DFT results

When a Br atom (bonded to Si, and to Ir of the surface; one of 3 alike) of intact adsorbed SiBr4 on bare Ir(111) (coverage 0.98 per nm²) is calculated with r2SCAN on r2SCAN+rVV10 geometries (remark: at best metastable, as a reacted form is lower), the Br Bader charge (ground state) is -0.38 e, the Bader charge on Br in the core-hole state, including the charge of the hole is 0.05 e and the increase in the adsorbate's Bader electron population with the core hole (an overestimate of the charge transfer) is 0.76.
We ran r²SCAN on Br bound to the Ti vacancy in TiSi2 (No. 63) (Br adjacent to 8 Si) and found that its Br Bader charge is -0.87 e and its QTAIM atomic basin volume of Br is 19.2 Å³.